Erbium on the cerium site in ceria (CeO2) [Fm-3m] was studied in G0W0 from r2SCAN + r2SCAN relaxation energies (remark: r2SCAN misplaces the host's 4f levels; the host's gap may be too narrow; the carriers probably lie mostly on the host's atoms; not converged with the cell's size; not checked against measurements), where its trap level E_t − E_v (+1/+2) equals 0.55 eV.
Within rev-vdW-DF2, the PH2 adsorbate on Rh(100) is found to have a shortest P–Rh bond length between adsorbate and surface of 2.25 Å and a P-H bond length of the adsorbed species of 1.42 Å.